When C₄H₆ClN₃O₄ [P2₁/c, no. 14] is calculated with r²SCAN+rVV10, the me* is 4.00 m_e.